HSE06 predicts that the (110) surface plane of tetragonal VZr₄CN₄ (I4mm) (4.5-Å-thick slab) has a work function of 2.61 eV.
HSE03 predicts that the (100) surface plane of monoclinic Al₇Mg₂Ca₃ (C2/m) (13.8-Å-thick slab) has a work function of 3.40 eV.
PBEsol gives the (11-20) surface of Zr3NbAl2C2 (P3m1) (4.8 Å film) a work function of 3.56 eV.
PBEsol gives the (101̄0) surface plane of hexagonal SnAuGd (P6₃mc) (4.0-Å-thick slab) a work function of 4.32 eV.
HSE06 predicts that the (110) surface plane of tetragonal Ir₃Nb₂Mg (P4/mmm) (6.2-Å-thick slab) has a work function of 4.42 eV.
LDA predicts that the (100) surface plane of tetragonal ScNi₂B₂C (scandium nickel borocarbide) (I4/mmm) (8.4-Å-thick slab) has a work function of 4.54 eV.
HSE06 predicts that the (101̄0) surface plane of hexagonal SnZnYb (P6₃mc) (15.9-Å-thick slab) has a work function of 4.38 eV.
PBEsol predicts that the (101̄0) surface plane of hexagonal Zn₃Pd₂Sc₃ (P6̄2m) (11.9-Å-thick slab) has a work function of 3.55 eV.
PBEsol predicts that the (10-10) surface of TaFeB (P-62m) (5.1 Å film) has a work function of 3.91 eV.
HSE06 gives the (110) surface plane of cubic CoRuMgSi (F4̄3m) (10.3-Å-thick slab) a work function of 4.12 eV.
r2SCAN+rVV10 predicts that the (001) surface of LaNiAu2 (Cmcm) (7.5 Å film) has a work function of 4.28 eV.
HSE06 predicts that the (110) surface plane of tetragonal CuPdHf (P4/mmm) (9.5-Å-thick slab) has a work function of 4.27 eV.
HSE06 gives the (110) surface plane of tetragonal Ni₃Pt₂ (I4/mmm) (3.8-Å-thick slab) (remark: doubtful: the cells may be in different spin or electronic states, so their differences needn't come from the stated change) a work function of 4.98 eV.
r2SCAN+D3(BJ)+SOC predicts that the (11-20) surface of MoRuGe (P-6m2) (6.3 Å film) has a work function of 4.64 eV.
optB88-vdW predicts that the (101̄1) surface plane of trigonal Al₆Cu₂Ru (P3̄m1) (9.9-Å-thick slab) has a work function of 4.12 eV.
MS0 predicts that the (001) surface plane of tetragonal In₆Ir₄Sr (I4̄2m) (15.0-Å-thick slab) has a work function of 4.15 eV.
r2SCAN+rVV10 gives the (110) surface of CoAgCu4 (P4mm) (3.7 Å film) (remark: doubtful) a work function of 4.68 eV.
HSE06 gives the (100) surface of SrFeB (P4/nmm) (5.5 Å film) (remark: doubtful) a work function of 2.98 eV.
r2SCAN+SOC gives the (110) surface plane of orthorhombic RhLaCa₂ (Cmcm) (7.5-Å-thick slab) a work function of 2.80 eV.
r2SCAN+rVV10 predicts that the (100) surface plane of tetragonal CoLaGe₃ (I4mm) (4.3-Å-thick slab) has a work function of 4.21 eV.
BEEF-vdW gives the (101̄0) surface plane of rhombohedral NiRu₅ (R32) (4.0-Å-thick slab) a work function of 4.66 eV.
HSEsol gives a (112̄0) slab of Ni₂Pt₇ (film thickness ~7 Å, {211}-oriented with respect to the parent cubic axes) (remark: doubtful) a work function of 5.48 eV.
PBEsol predicts that a (110) slab of Al₃Pt₂Rh (approx. thickness 8 Å, Ru instead of the outermost Al) has a work function of 4.98 eV.
PBEsol gives the (110) surface plane of orthorhombic Pd₃Se (Cmcm) (4.5-Å-thick slab) a work function of 4.66 eV.
r2SCAN predicts that the (101) surface plane of tetragonal RhTi₅Sb₂ (I4/mcm) (11.5-Å-thick slab) has a work function of 3.82 eV.
PBEsol gives the (112̄0) surface plane of rhombohedral Ga₄CoRh₂La (R3̄m) (10.4-Å-thick slab) a work function of 4.15 eV.
vdW-DF3-opt2 gives a (112̄0) slab of Hf₄Sb₂AsP (thickness t ≈ 8 Å) a work function of 4.36 eV.
vdW-DF3-opt1 gives the (100) surface plane of orthorhombic AgSr₂ (Pnma) (8.8-Å-thick slab) a work function of 2.85 eV.
PBEsol predicts that the (100) surface plane of tetragonal Sn₂Nb (I4/mmm) (5.4-Å-thick slab) has a work function of 4.46 eV.
r2SCAN gives the (110) surface plane of tetragonal Cu₂Pt₃ (P4/m) (12.9-Å-thick slab) a work function of 4.92 eV.
r2SCAN predicts that the (110) surface of Sc5Pt4Zn (P4/mmm) (9.4 Å film) has a work function of 3.70 eV.
vdW-DF-C09 gives the (010) surface plane of orthorhombic Al₂AgSrSi (Imm2) (8.8-Å-thick slab) a work function of 3.35 eV.